DFT results

formula, case, method, remark, result
MoO₂I₂* → MoOI₂* + O* on Mo(321) precovered with 10.8 H/nm², surface cell area 1.11 nm², harmonic transition-state theory on rev-vdW-DF2, "this method missed its lab check on clean surfaces' barriers; the layer rearranges into a higher form than its reference, and a lower one may exist; it may split as it lands; may be too fast, as any rise to the separated fragments isn't counted", log10(kf/s⁻¹) at 200 °C 7.2; log10(kf/s⁻¹) at 300 °C 8.3; log10(kf/s⁻¹) at 400 °C 9.1
elementary step H₂O(ad) → OH(ad) + H(ad) on acac-modified Ir(211) (ligand density 1.6 nm⁻²), "1.82 nm² cell, acac: acetylacetonate", harmonic transition-state theory on RPBE//rev-vdW-DF2, "the layer rearranges into a lower form than its reference; the layer has a lower arrangement that the search missed; counts from the reactant's rearranged layer; the top may be too high, as its layer is in a higher form than the reactant's; the search may have missed a lower arrangement of the layer", log10(kf/s⁻¹) at 200 °C 3.7; log10(kf/s⁻¹) at 300 °C 5.3; log10(kf/s⁻¹) at 400 °C 6.5
HCHO* → HCO* + H* on Cp-precovered Ru(0001) (1.9 Cp/nm²), surface cell area 1.59 nm², harmonic transition-state theory on optB88-vdW//rev-vdW-DF2, "the same calculation in rev-vdW-DF2 missed its lab check on clean surfaces' barriers; may be too fast, as any rise to the separated fragments isn't counted; a reactant or product has no intact minimum", log10(kf/s⁻¹) at 200 °C 12.0; log10(kf/s⁻¹) at 300 °C 12.2; log10(kf/s⁻¹) at 400 °C 12.3
surface reaction Rh(CH₂CHCH₂)(CO)₂_ads → Rh(CH₂CHCH)(CO)₂_ads + H_ads on Rh(111) with 7.9 × 10¹⁴ cm⁻² of preadsorbed CO, surface cell area 1.01 nm², harmonic transition-state theory on r²SCAN+rVV10//rev-vdW-DF2, "the same calculation in rev-vdW-DF2 missed its lab check on clean surfaces' barriers; the barrier may be too high, as the path starts above the reactants' lowest state; the layer rearranges into a higher form than its reference, and a lower one may exist; the slab's lower magnetic state isn't used; may be too fast, as any rise to the separated fragments isn't counted", "log10(kf/s⁻¹) at 200 °C 2.7; log10(kf/s⁻¹) at 300 °C 4.6; log10(kf/s⁻¹) at 400 °C 5.9; log10(reaction probability per collision from the gas) at 300 °C, site blocking by the layer ignored 0.0"